Calculated properties

r2SCAN+rVV10 run on monoclinic Na3LuBi2Te6 in C2/m, monoclinic finished: magnetic moment = 0.00 μB/atom